Calculated properties

At the PBEsol level, a two-dimensional (2D) nanosheet of ZnAl$_2$Se$_4$ (zinc aluminum selenide) (constrained to the ZnAl$_2$S$_4$ lattice) shows an average nearest-neighbor distance of 2.365 Å, a thickness excluding van der Waals radii of 9.798 Å and an avg. 1NN shell distance (Se site) of 2.385 Å.